Within DFT (r2SCAN), Au₅Sb (C2/m) is found to have an interband ε2 (3 eV) of 10 and an interband ε2 (5 eV) of 5.8.

Within r²SCAN+rVV10, Sr5PbS6 (C2/m) is found to have a nearest neighbours (Sr–S) of 2.99 Å and a nearest neighbours (Pb–S) of 3.01 Å.

Cr₂B (dichromium boride) (C2/m) was studied in DFT (r2SCAN), where its nearest neighbours (B–B) equals 1.78 Å and its nearest neighbours (Cr–B) equals 2.10 Å.

InAl₂F₉ (P321) was studied in DFT (r2SCAN), where its shear modulus equals 42.8 GPa, its Young's modulus equals 83.9 GPa, its Poisson ratio equals -0.02, its density equals 3.85 g/cm³, its hydrostatic bulk modulus equals 13.6 GPa and its universal anisotropy index equals 5.9.